Computed values

At the r2SCAN level, rock salt sodium fluoride [No. 225] shows a ρ_calc of 2.91 g/cm3, an energy relative to the most stable decomposition products of -626 meV per atom and a cohesive energy of 3.94 eV atom⁻¹. In the lab, it shows a density of 2.78 g/cm³ (villiaumite) and a cohesive energy of 761 kJ/mol (heats of formation).

At the r2SCAN level, the (3 1 0) face of Na₁₅Sc₇Ir₈O₃₀ [No. 12] shows an ionisation energy of 3.6 eV.